Computed values

compound; space group; system; functional; remark; result
single F-for-O substitution in an amorphous oxide with cation composition In:Ga:Zn = 5:1:3; -; at an O site originally bonded to Zn at 1.91 Å, Zn at 1.98 Å, In at 2.16 Å, In at 2.23 Å, Fermi level at the conduction band minimum, against ½F2 and ½O2; DFT (r2SCAN); "a learned potential made the glass; not checked against measurements; one site in one model"; ΔEf (charge +1) -0.73 eV
cluster of 5 Ag atoms on α-cristobalite SiO2(101) with 4.9 surface F per nm²; -; unreacted with the surface; r2SCAN+rVV10; "this method missed its lab check; the program warned about an electronic state"; energy of the heaped or upright form less the flat-lying form 0.05 eV
dihafnium silicide; I4/mcm; Si_Hf center; r2SCAN + dilute-defect thermodynamics; not checked against measurements; "E_f^eff (300 °C, stoichiometric) 2.70 eV; effective formation energy at 300 °C with 0.2 at.% excess Hf 6.63 eV; effective formation energy at 300 °C with 0.2 at.% excess Si 0.00 eV"
non-crystalline InGaZnO4 formed by cooling at 270 kelvin per picosecond; -; In atom (bonded to 6 O at 2.04 to 2.56 Å), defect-free, quenched sample 2; HSE06 on r2SCAN geometries; "such values missed their lab check, which had only other elements; a learned potential made the glass"; ¹¹⁵In quadrupolar coupling constant C_Q -358 MHz
bare W(110); -; "reaction [CH2O]* + HfI4 → I* + [CH2O]HfI3* at a full inhibitor layer of trimethoxy(propyl)silane (bound by Si(nPr)(OMe)3 → SiC5H13O2* + CH2O* + ½ H2; 2.0 per nm²), 1.48 nm² cell, gas at 10 Pa"; transition-state theory on rev-vdW-DF2//r2SCAN+rVV10; "not checked against measurements; from a constrained structure, not a true saddle; the product can fall back, so it assumes a further step that takes 1 s; the true top may be higher; with estimated vibrations"; "log10 of the net rate per site in s⁻¹ at 150 °C, ignoring competing reactions -6.2; log10 of the net rate per site in s⁻¹ at 250 °C, ignoring competing reactions -5.5; log10 of the net rate per site in s⁻¹ at 350 °C, ignoring competing reactions -6.4"
free pair of neutral boron and potassium atoms; -; lowest electronic state found, relative to the separate atoms; scalar-relativistic CCSD(T); not checked against measurements; "pair interaction energy at an interatomic distance of 1.3 Å 9.243 eV; pair interaction energy at an interatomic distance of 1.4 Å 6.719 eV; pair interaction energy at an interatomic distance of 1.5 Å 4.948 eV; pair interaction energy at an interatomic distance of 1.6 Å 3.608 eV; pair interaction energy at an interatomic distance of 1.8 Å 1.693 eV; pair interaction energy at an interatomic distance of 2 Å 0.492 eV"
diamond (carbon); -; Au_C center, charge -1, 2 unpaired electrons; HSE06 (partly with r2SCAN force constants) + T-matrix; "not checked against measurements; leaves out scattering by the defect's spin or reorientation; rough, as its spin state depends on the k-points"; resonance frequency for phonon scattering 3.2 THz
vacuum-separated Hf0.5Zr0.5O2 (111) slab containing 5 cation planes and constructed from the non-centrosymmetric orthorhombic structure (space group Pca2_1); -; polar axis c, Hf and Zr in alternate planes, with 4 × (O replaced by NH) on each face per 45 Å² cell; one-shot HSE06 on r2SCAN+rVV10 orbitals and geometries; not checked against measurements; E(parent bulk) − E(monoclinic P21/c bulk) 66.1 meV per cation
ZnMe2 adsorbed on bare α-Al2O3(0001); -; coverage 0.73 per nm², intact; r2SCAN+rVV10; at best metastable, as a reacted form is lower in r2SCAN+rVV10; "shortest adsorbate–surface C–Al distance 2.22 Å; largest-magnitude change in Zn-C bond length on adsorption (signed) 0.018 Å"
gaseous SrF; -; name: strontium monofluoride; ωB97X-D3(BJ); -; "charge on the Sr atom from Hirshfeld population analysis (HPA) 0.50 e; charge on the F atom from Hirshfeld population analysis (HPA) -0.50 e; Hirshfeld Nα − Nβ for the Sr atom 0.99; Hirshfeld Nα − Nβ for the F atom 0.01"
bare Ru(0001); -; ordered monolayer of the alkyne C14H26 (R-C≡CH → RCC* + ½ H2, R = dodecyl), 5.29 molecules per nm², 1 per cell; BEEF-vdW on rev-vdW-DF2 geometries; not checked against measurements; "reaction energy per molecule relative to the uncoated surface and gas-phase molecules (negative = favorable) -2.77 eV; work function of the surface without the monolayer 5.23 eV"
the gas-phase dissociative ionization e⁻ + CH2=NH → HCNH⁺ + H + 2 e⁻; -; parent molecule: methanimine; PBE0-D3(BJ)//ωB97X-D3(BJ); -; thermodynamic energy threshold E_thr at 0 K 11.17 eV
bare C54-TiSi2(001); -; "tetrakis(dimethylamido)hafnium adsorbed on a full inhibitor layer of trimethoxy(propyl)silane (bound by Si(nPr)(OMe)3 → SiC5H13O2* + CH3O*; 1.3 per nm²), 1.57 nm² cell"; transition-state theory on optB88-vdW//r2SCAN+rVV10; "not checked against measurements; the slab has a lower form; with estimated vibrations"; "Arrhenius desorption activation energy of the intact molecule at 250 °C 0.91 eV; log10 of the rate constant for non-dissociative desorption in s⁻¹ at 150 °C 8.3; log10 of the rate constant for non-dissociative desorption in s⁻¹ at 250 °C 10.3; log10 of the rate constant for non-dissociative desorption in s⁻¹ at 350 °C 11.7"
reaction Nb(N(CH3)2)5* → Nb(CH3NCH2)(N(CH3)2)4* + H* on Si-terminated NbSi2(10-12); -; -; r2SCAN+rVV10//rev-vdW-DF2; the same calculation in rev-vdW-DF2 missed its lab check; "ETS − EIS, with the adsorbed reactant as initial state 0.23 eV; transition-state energy relative to the gas-phase reactant -0.77 eV"
elemental silicon; -; N_Si center, net spin 1 μB at charge 0 and 0 μB at charge -1; DFT (r2SCAN); -; "configuration coordinate displacement ΔQ for the 0/-1 transition 1.74 amu^½ Å; largest shift in atomic position between the relaxed 0 and -1 charge states 0.23 Å"
gas-phase DI channel e⁻ + TeOBr → 2e⁻ + TeO⁺ + Br; -; -; ωB97M-V//ωB97X-D3(BJ); not checked against measurements; thermodynamic energy threshold E_thr at 0 K 11.30 eV
5-layer stack of MoS2 in AbA BcB CbC BcB CbC stacking; -; sites lettered from the bottom, anions in capitals; HSE06 on r2SCAN+rVV10 geometries; not checked against measurements; calculated electronic band gap 1.51 eV
free-standing HfO2 slab (parent phase: tetragonal P42/nmc, orientation: (101), cation layers: 6); -; indexed on a 3.6 × 3.6 × 5.2 Å cell, bare, doped with 1 Al for Hf and 1 interstitial H per 45 Å² cell, dopants in the middle layers; r2SCAN on r2SCAN+rVV10 geometries; "not checked against measurements; the doped film is only metastable"; "solution energy (corundum and H2O consumed, monoclinic HfO2 formed) 1.074 eV per Al; absolute difference in vacuum-level step between the doped and undoped films 0.03 eV"
an interstitial O2 molecule in amorphous In-Ga-Zn oxide (In:Ga:Zn = 2:1:1); -; at a site beside a void where it rests at charge 0 as a triplet O2 molecule, with O bonded to In at 2.61 Å, and O bonded to Zn at 2.30 Å, Fermi level at the conduction band minimum, against O2 gas; hybrid DFT (HSE06); "a learned potential made the glass; not checked against measurements, and a related check on crystals missed; without dispersion; one site in one model"; ΔEf (charge 0) 1.64 eV
pair of neutral Nb atoms in vacuum; -; lowest electronic state found, relative to the separate atoms; scalar-relativistic ωB97M-V; not checked against measurements; "pair interaction energy at an interatomic distance of 1.3 Å 36.61 eV; pair interaction energy at an interatomic distance of 1.4 Å 19.54 eV; pair interaction energy at an interatomic distance of 1.5 Å 9.108 eV; pair interaction energy at an interatomic distance of 1.6 Å 3.004 eV; pair interaction energy at an interatomic distance of 1.8 Å -2.015 eV; pair interaction energy at an interatomic distance of 2 Å -3.075 eV"
BCl3 adsorbate on 4H-SiC(0001) with a complete Si–H termination layer; -; coverage 1.02 per nm², intact; ωB97M-V//r2SCAN+rVV10; not checked against measurements; binding energy to the surface (negative if bound) -0.34 eV
Al(CH3)3Br(a) → Al(CH3)2Br(a) + CH3(a) on the molybdenum (321) surface; -; -; rev-vdW-DF2; this method puts whole depositions too far uphill; reaction energy relative to isolated adsorbed species, without coadsorbate interactions -1.56 eV
second transition state for Si–Sn bond cleavage by aqueous F⁻ in the SiGeSn cluster model Si(OH)3-SnH3; -; "3 further explicit waters, etchant at 1 mol/L, associative path; at this point: Si-Sn breaks"; B3LYP-D4/C-PCM; -; "Si–Sn_LG distance (LG: leaving group) 3.032 Å; imaginary-mode frequency νi (magnitude) 84 cm^-1"
columbium; Im-3m; La_Nb at the (112) CTB, after sliding sideways from the ideal structure; DFT (r2SCAN); not checked against measurements; E_seg at the site nearest the fault plane, negative for binding -0.090 eV